Calculated properties

When FeNdNi4 (P-6m2, no. 187) (under uniaxial strain of -1.2% in the [0001] direction) is calculated with DFT-PBEsol, the average transverse strain is 0.567 %. We ran PET-OMat-S (machine-learned potential) on PtS (P42/mmc) and found that its G_VRH is 33.89 GPa, its aggregate Young's modulus Y (VRH) is 92.39 GPa, its stiffness matrix element C11 is 168.5 GPa, its stiffness matrix element C12 is 38.88 GPa, its stiffness matrix element C13 is 104.6 GPa and its stiffness matrix element C33 is 255.3 GPa. When PtRh (P-6m2, no. 187) (at 8 gigapascals) is calculated with DFT-PBEsol, the mean atomic volume is 14.0 Å3/atom. We ran DFT-PBEsol on O3SiZn (Imm2, no. 44) and found that its hole effective mass mh* harmonically averaged over directions is 0.983 m0. We ran DFT-PBEsol on NbO4V (Pc, no. 7) (ε_biax = +1.6% in the (001) plane, all other strains zero) and found that its magnetization M is 0.33 μB per atom. When HfN3W2 (P-3m1, no. 164) is calculated with DFT-r2SCAN, the D(E) averaged from about 0.2 eV below to about 0.2 eV above EF is 0.381 states/eV per atom. We ran PW91 on Pd2Ni2SiGe3 (Pm) and found that its mean atomic volume is 15.0 Å3/atom. We ran DFT-r2SCAN on GaInO6Y2 (R3, no. 146) (at 8 gigapascals) and found that its change in cell volume is -4.400 %. We ran DFT-r2SCAN on AsCu4Mg4P3 (P-43m, no. 215) and found that its enthalpy of formation is -0.43 eV/atom. We ran DFT (LDA) on Al2PAs (P-4m2) and found that its mean atomic volume is 21.1 Å3/atom. We ran MACE-MPA-0 (machine-learned potential) on Ni2Th (P6/mmm, no. 191) and found that its stiffness matrix element C44 is 11.97 GPa, its ν_VRH is 0.451, its aggregate compressional wave velocity VP is 3.422 km s⁻¹, its shear sound speed (polycrystalline) is 1.021 km s⁻¹ and its elastic Debye temperature θD is 131.4 K. We ran DFT-PBE on HfTi3Si3Ge (Pm) (+1% uniaxial strain along [001]) and found that its D(E) averaged from about 0.2 eV below to about 0.2 eV above EF is 0.318 states/eV per atom, its E_strained − E_unstrained is 0.754 meV per atom and its longitudinal stress in uniaxial tension (+) or compression (−) is 1.506 GPa.